DFT results

Ga₂InB₂Sb₅ (R3m, no. 160), under 1.5 GPa pressure / GGA-PBEsol (remark: without LO-TO splitting) / top optical phonon: 550 cm⁻¹